First-principles data

Within BLYP, L12 YPt3 (space group Pm-3m) is found to have a unit-cell edge length a of 4.207 Å. Measurements on it find a = 4.075 Å (ordered Cu3Au type).